First-principles data

Crystal	System	Functional	Remark	lg of the substrate-to-substrate uptake rate ratio, W(110) divided by Si3N4, T = 250 °C
clean W(110) vs. a-Si3N4 bearing 4.3 NH2/nm² and 4.3 NH/nm²	initial uptake of MoCl5 after the inhibitor HCOOH (100 Pa; a layer with a one-molecule gap in each cell wherever it stays), precursor at 10 Pa	transition-state theory on r2SCAN+rVV10 (no better than guessing on published processes)	this method missed its lab check on sticking probabilities; first steps on ideal surfaces, not a film's selectivity; one patch of a glass that a learned potential made; the slab has a lower form; this approach missed its lab check on selectivity; uptake on Si3N4 may be too low	5.0